{"compound": "H⁺ release from aqueous [Hg(CH3N5)(OH)(H2O)2]⁺ with elimination of H2O to form dissolved [Hg(CH2N5)(OH)(H2O)]", "system": "ligand, in any protonation state: 5-aminotetrazolate", "method": "r2SCAN-D4/SMD//B3LYP-D4 with no outer waters and a literature proton hydration energy", "remark": "the same calculation in ωB97M-V/SMD missed its lab check; the method's mean absolute error on like measurements is 4.0 log units", "pKa at 25 °C": 0.7}
{"compound": "[Ga(C3H4N2)2(H2O)4]³⁺(aq) ⇌ [Ga(C3H4N2)2(OH)(H2O)3]²⁺(aq) + H⁺(aq)", "system": "ligand, in any protonation state: pyrazole", "method": "LC-ωPBE-D3(BJ)/SMD//B3LYP-D4 with no outer waters and a literature proton hydration energy", "remark": "the same calculation in ωB97M-V/SMD missed its lab check; the method's mean absolute error on like measurements is 4.1 log units", "pKa at 25 °C": -0.5}
{"compound": "[Ce(H3SiO4)(H2O)7]³⁺(aq) ⇌ [Ce(H3SiO4)(OH)(H2O)6]²⁺(aq) + H⁺(aq)", "system": "ligand, in any protonation state: silicate", "method": "r2SCAN-D4/SMD//B3LYP-D4 with no outer waters and a literature proton hydration energy", "remark": "the same calculation in ωB97M-V/SMD missed its lab check; the method's mean absolute error on like measurements is 4.0 log units", "pKa at 25 °C": -2.9}
{"compound": "the aqueous equilibrium [Zr(C3H2O4)2(H2O)4] ⇌ [Zr(C3H2O4)2(OH)(H2O)2]⁻ + H2O + H⁺", "system": "ligand, in any protonation state: malonate", "method": "PBE0-D3(BJ)/SMD//B3LYP-D4 with 12 explicit outer waters", "remark": "the same calculation in ωB97M-V/SMD missed its lab check; the method's mean absolute error on like measurements is 2.2 log units", "pKa at 25 °C": -1.1}
{"compound": "acid dissociation [Mg(C2H4NO2)(H2O)4]⁺ ⇌ [Mg(C2H4NO2)(OH)(H2O)3] + H⁺ in water", "system": "ligand, in any protonation state: glycinate", "method": "ωB97M-V/C-PCM//B3LYP-D4 with no outer waters and a literature proton hydration energy", "remark": "the same calculation in ωB97M-V/SMD missed its lab check", "pKa at 25 °C": 12.4}
{"compound": "the aqueous equilibrium [Sc(C6H4O2)(H2O)4]⁺ ⇌ [Sc(C6H4O2)(OH)(H2O)3] + H⁺", "system": "ligand, in any protonation state: catecholate", "method": "ωB97M-V/SMD//B3LYP-D4 with no outer waters and a literature proton hydration energy", "remark": "this method missed its lab check; the method's mean absolute error on like measurements is 4.1 log units", "pKa at 25 °C": 4.4, "standard Gibbs energy of reaction at 25 °C [kJ/mol]": 24.9}
{"compound": "aqueous dissociation ([Hf(C6H4O2)(H2O)6]^2+ = [Hf(C6H4O2)(OH)(H2O)4]^+ + H2O + H^+)", "system": "ligand, in any protonation state: catecholate", "method": "ωB97M-V/SMD//B3LYP-D4 with no outer waters and a literature proton hydration energy", "remark": "this method missed its lab check; the method's mean absolute error on like measurements is 4.1 log units", "pKa at 25 °C": -4.3, "standard Gibbs energy of reaction at 25 °C [kJ/mol]": -24.8}
{"compound": "deprotonation of [Au(C2HO4)(H2O)] to [Au(C2O4)(H2O)]⁻ and H⁺ in aqueous solution", "system": "ligand, in any protonation state: oxalate", "method": "r2SCAN-D4/SMD//B3LYP-D4 with no outer waters and a literature proton hydration energy", "remark": "the same calculation in ωB97M-V/SMD missed its lab check; the method's mean absolute error on like measurements is 4.0 log units", "pKa at 25 °C": 3.2}